Computed values

Formula & Space group & System & Method & Remark & Result \\
\hline
Au3WMg2 & P4/mmm, No. 123 & - & DFT-PBEsol & - & ΔHf -0.17 eV/atom \\
NiPt2Rh & P4/mmm & - & DFT-PBEsol & - & cell volume per atom 13.6 Å3/atom \\
InZn2Ti3 & Cmmm, No. 65 & - & DFT (LDA) & - & net magnetic moment μ 0.00 μ_B/atom \\
NiPtSr & Imma, No. 74 & - & DFT-PBEsol & without LO-TO splitting & maximum zone-center phonon frequency (no LO-TO splitting) 206 cm-1 \\
YPd2Al3 & P6/mmm & +3% biaxial strain in the (10-10) plane, other dimensions held & DFT (r2SCAN) & - & D(E) averaged from about 0.2 eV below to about 0.2 eV above EF 0.405 states/eV per atom; E(ε) − E(0) 27.97 meV per atom; average in-plane normal stress (+ tensile, − compressive) 7.919 GPa \\
MoTaCN & Pmn2_1, No. 31 & - & DFT-PBEsol & - & D(E) averaged from about 0.2 eV below to about 0.2 eV above EF 0.408 states/eV per atom; Hill shear modulus 196.0 GPa; Young's modulus E in the Hill approximation 497.6 GPa; Poisson's ratio (Voigt–Reuss–Hill average) 0.269; polycrystalline longitudinal elastic wave velocity vl 7.116 km s⁻¹; transverse sound velocity vt of the polycrystalline aggregate 3.999 km s⁻¹ \\
Al2GaN3 & P4/nmm, No. 129 & at 10 GPa & DFT (r2SCAN) & - & cell volume per atom 8.3 Å3/atom \\
La2SmO4Br & P4/mmm, No. 123 & - & DFT-PBEsol & - & D(E) averaged from about 0.2 eV below to about 0.2 eV above EF 0.762 states/eV per atom; DOS spin polarization near EF 100 %; Hill shear modulus 23.10 GPa; Young's modulus E in the Hill approximation 61.21 GPa; stiffness matrix element C11 148.5 GPa; stiffness matrix element C12 55.87 GPa \\